Calculated properties

Crystal, Space group, System, experiment, Functional, Remark, Result
monoclinic Ir2CoNiSi4, Pm, -, -, GGA-PBE, -, calculated band gap Eg 0.00 eV
orthorhombic KLaTi2O6, Amm2, +1% uniaxial strain along [100], -, PET-OMAD-S (machine-learned potential), -, volume per atom 12.0 Å^3/atom
tetragonal bismuth (Bi), P4/nmm, at 4.5 GPa, -, revPBE, -, density of states within about 0.2 eV of the Fermi energy 0.521 states/eV per atom; avg. Fermi velocity vF 13.69 10⁵ m/s
Sc3SnC, Pm-3m, -, -, GGA-PBEsol, -, volume per atom 18.0 Å^3/atom
niobium diselenide (NbSe2), -, "2D slab, -0.5% biaxial strain in its plane", -, LDA, without LO-TO splitting, top zone-centre optical mode 298 cm-1
Nb2MnFe3Si3, Ima2, -, -, GGA-PBE, -, magnetic moment per atom 0.77 μ_B/atom
tetragonal TiWTe8, P422, -, -, MACE-MPA-0 (machine-learned potential), -, volume per atom 29.1 Å^3/atom
trigonal silicon diselenide (SiSe2), P3_121, +1% biaxial strain in the (0001) plane, unstrained SiSe2 (Ibam): density 3.65 g/cm³, GGA-PBEsol, -, a-axis lattice constant 6.028 angstrom; lattice parameter c 7.179 angstrom; mass density 4.102 g/cc; mean nearest-neighbor separation 2.305 angstrom; min. Se–1NN distance 2.305 angstrom; first-shell Se bond distance (max.) 2.312 angstrom